Q: What does r²SCAN+rVV10 give for GaIrS3 (P21/m)?
A: The mean on site force constant (Ga) is 168 N/m, the mean on site force constant (Ir) is 341 N/m and the mean on site force constant (S) is 181 N/m.

Task: estimate the DFT (r2SCAN) result for Nd2CuS2O14Te2 (P-1).
Answer: mean on site force constant (Nd) 207 N/m, mean on site force constant (Cu) 204 N/m, mean on site force constant (Te) 459 N/m, mean on site force constant (S) 1221 N/m and mean on site force constant (O) 295 N/m

Task: estimate the r²SCAN+rVV10 result for Ca5GeSe6 (C2/m).
Answer: mean on site force constant (Ca) 81 N/m, mean on site force constant (Ge) 39 N/m and mean on site force constant (Se) 82 N/m

Task: estimate the r²SCAN+rVV10 result for InMg2AgSe4 (Cm).
Answer: mean on site force constant (Ag) 53 N/m, mean on site force constant (Mg) 97 N/m, mean on site force constant (In) 134 N/m and mean on site force constant (Se) 115 N/m

Q: What does DFT (r2SCAN) give for SrLu2O4 (Cmcm)?
A: The mean on site force constant (Sr) is 136 N/m, the mean on site force constant (Lu) is 247 N/m and the mean on site force constant (O) is 154 N/m.

Q: What does r²SCAN+rVV10 give for TbTlP2Se6 (P21)?
A: The mean on site force constant (Tl) is 27 N/m, the mean on site force constant (Tb) is 104 N/m, the mean on site force constant (P) is 297 N/m and the mean on site force constant (Se) is 120 N/m.

Q: What does DFT (r2SCAN) give for ScAu3O6 (P-1)?
A: The mean on site force constant (Au) is 471 N/m, the mean on site force constant (Sc) is 199 N/m and the mean on site force constant (O) is 254 N/m.

Task: estimate the r²SCAN+rVV10 result for CrPS4 (C2/m).
Answer: mean on site force constant (Cr) 198 N/m, mean on site force constant (P) 357 N/m and mean on site force constant (S) 167 N/m